| Formula | Symmetry | Case | Theory | Lattice constant a [Å] | Length of lattice vector c [Å] | Density ρ [g/cm^3] | ⟨dNN⟩ [Å] | Shortest O nearest-neighbour distance [Å] | Maximum first-shell O–neighbour separation r_max [Å] | measured |
|---|---|---|---|---|---|---|---|---|---|---|
| titania (TiO2) | P6422 | -2% (0001) biaxial strain | GGA-PBEsol | 5.594 | 6.434 | 2.281 | 1.803 | 1.803 | 1.803 | unstrained TiO2 (tetragonal): density = 4.23 g/cm³ (298 K) |